V_O in a-In-Ta-O (In:Ta = 5:1); HSE06 (remark: a learned potential made the glass; not checked against measurements; the RPA puts such levels lower in energy; single trapped electrons weren't searched, and may be lower in hybrids; some of its traps are shallow in r2SCAN, and may ionise in a larger cell; at some sites another trap is over 1 eV lower); spread (1σ) of the +2/0 defect transition level over sites 0.61 eV; standard deviation among sites of the charge-state transition level (+2/0), after any energetically downhill hop in either charge state 0.61 eV
H-occupied O vacancy in amorphous In-Zn oxide with In:Zn = 5:1; HISS (remark: a learned potential made the glass; not checked against measurements; some of its traps are shallow in r2SCAN, and may ionise in a larger cell; leaves out sites that trap nothing; at some sites another trap is over 1 eV lower); spread (1σ) of the +1/-1 defect transition level over sites 0.30 eV